| crystal | symmetry | case | theory | remark | result | measured |
|---|---|---|---|---|---|---|
| WSTe | Aem2, #39 | - | rev-vdW-DF2 | - | volume 21.6 Å^3/atom | - |
| C11H8BrN3O | P-1, #2 | pressurized to 1 GPa | LDA | doubtful | conduction-band effective mass 2.71 m₀ | - |
| Ta2Se3 | P21/m, #11 | under biaxial strain of -0.75% in the (100) plane | HSE | - | volume 19.8 Å^3/atom | - |
| PdFeS2 | P-6m2, #187 | - | HISS | - | electronic density of states near the Fermi level (within about 0.2 eV) 0.289 states/eV per atom; spin polarisation near the Fermi level 66.14 %; largest on-site spin moment 3.250 μ_B | - |
| ordered Ba0.5Sr0.5In2O4 | P1, #1 | - | MACE-MPA-0 (machine-learned potential) | without LO-TO splitting | top zone-centre optical mode 570 1/cm | - |
| Y3O | R-3c, #167 | - | r²SCAN | - | volume 23.3 Å^3/atom | - |
| ordered PbCdS0.5Se1.5 | R3m, #160 | - | SG4 | - | calculated bandgap energy 0.76 eV | - |
| NiAg4Al5 | P3m1 | -2% biaxial strain in the (0001) plane | r²SCAN | - | electronic density of states near the Fermi level (within about 0.2 eV) 0.350 states/eV per atom; strain energy E_s 7.747 meV atom⁻¹; average in-plane stress (σ_xx + σ_yy)/2 (tensile > 0) -3.825 GPa | - |
| CuO | R3m, #160 | - | r²SCAN | - | length of lattice vector a 3.118 Å; lattice parameter c 23.84 Å; mass density 5.921 g/cm^3; nearest-neighbor distance averaged over all atoms 1.916 Å; smallest first-neighbour distance of oxygen 1.915 Å; longest center-to-vertex distance in the O coordination polyhedron 1.947 Å | CuO (C2/c): density 6.4 g/cm³ (293 to 298 K) |
| PdMoTe4 | P21/c, #14 | - | HSE | - | E_f -0.22 eV/atom | - |
| bcc La | - | - | GGA-PBEsol | - | mass density 6.630 g/cm^3; nearest-neighbor distance averaged over all atoms 3.562 Å; length of lattice vector a 4.113 Å; average nearest-neighbor distance at the 8-coordinate La site 3.562 Å | density 5970 kg/m³ (γ, bcc, high-temperature phase, stable above 868 C), a = 4.265 Å (γ, bcc, W type, phase stable above 1141 K) |
| HfAs2 | Pnma | - | r²SCAN | - | E_f -0.86 eV/atom | - |
| Al4CoCr3 | P4/mmm, #123 | - | PET-OMat-S (machine-learned potential) | - | wavenumber of the lowest-lying optical phonon at the Brillouin zone centre (negative if imaginary) 125.6 1/cm | - |
| TiC | P-6m2, #187 | - | HISS | - | electronic density of states near the Fermi level (within about 0.2 eV) 0.104 states/eV per atom | - |
| Fe4TaHf | P-3m1, #164 | - | r²SCAN | - | bulk modulus B_0 169 GPa | - |
| La3Ru2Sn3 | C2/m | - | PET-OMat-S (machine-learned potential) | - | wavenumber of the lowest-lying optical phonon at the Brillouin zone centre (negative if imaginary) 49.50 1/cm | - |
| Ge2HCl5 | P21/c | - | HSE06+D3 | - | calculated direct band gap 5.199 eV | - |
| CdSnMg2Se4 | C2/m, #12 | under biaxial strain of +1.5% in the (010) plane | GGA-PBEsol | doubtful: the gap is so narrow that the bands may be crossed or inverted | calculated direct band gap 1.471 eV | - |
| SrCuTeF | P4/nmm | - | GGA-PBEsol | - | volume 20.0 Å^3/atom | - |
| Ni2NbGe2 | I4/mmm | - | HSE | - | wavenumber of the lowest-lying optical phonon at the Brillouin zone centre (negative if imaginary) 121.6 1/cm | - |
| BaCo2O3 | Cmmm | - | PET-OMat-S (machine-learned potential) | - | bulk modulus B_0 84 GPa | - |
| Co5RuW2 | Amm2, #38 | [010] axis strained uniaxially by +3% | WC | - | calculated bandgap energy 0.00 eV | - |
| Sc4La2Sb2S | Cm, #8 | - | HSE12s | - | calculated bandgap energy 0.00 eV | - |
| Co2Rh3Al3 | P4/mmm | - | GGA-PBEsol | - | calculated bandgap energy 0.00 eV | - |
| AuRhMn | P4/nmm, #129 | - | PBEsol+SOC | - | electronic density of states near the Fermi level (within about 0.2 eV) 0.815 states/eV per atom; largest on-site spin moment 3.484 μ_B; maximum absolute site-resolved orbital moment m_orb 0.021 μ_B | - |
| InAg6V | P4/mmm, #123 | - | r²SCAN | not the ground state | E_f 0.11 eV/atom | - |
| double perovskite Sr2AlTaO6 | Fm-3m | +2% uniaxial strain along [110], other dimensions held | TASK | - | onset of the high-absorption region (α ≥ 10/μm) 5.401 eV; R at 589 nm 10.40 %; index of refraction at 589 nm 1.952; k at 589 nm 0.000; index of refraction at 193 nm 1.819; k at 193 nm 1.375 | - |
| Al6CrZr | P4/mmm, #123 | - | GGA-PBEsol | - | electronic density of states near the Fermi level (within about 0.2 eV) 0.415 states/eV per atom; spin polarisation near the Fermi level 2.16 %; largest on-site spin moment 1.904 μ_B; spin-orbit-induced magnetic anisotropy energy (positive for an easy axis) 0.007 meV atom⁻¹; volumetric magnetocrystalline anisotropy K_mc (positive for easy axis, negative for easy plane) 0.076 MJ/m³; orbital magnetic moment of the most magnetic element -0.010 μ_B | - |
| InRuO4 | P21/c, #14 | under biaxial strain of +1.5% in the (001) plane | PET-OMat-S (machine-learned potential) | - | strain energy E_s 4.000 meV atom⁻¹; average in-plane stress (σ_xx + σ_yy)/2 (tensile > 0) 3.463 GPa | - |
| NiPt2Co3 | P3m1, #156 | - | r²SCAN | - | volume 12.6 Å^3/atom | - |
| Cu7Ag | P-6m2, #187 | pressurized to 3 GPa | r²SCAN | - | length of lattice vector a 4.089 Å; lattice parameter c 7.289 Å; mass density 8.696 g/cm^3; nearest-neighbor distance averaged over all atoms 2.353 Å; smallest first-neighbour distance of silver 2.361 Å; longest center-to-vertex distance in the Ag coordination polyhedron 2.676 Å | - |
| SnK2Br6 | I4/m, #87 | cell parameters taken from K2GeBr6 | HSE | - | conduction-band effective mass 0.46 m₀ | - |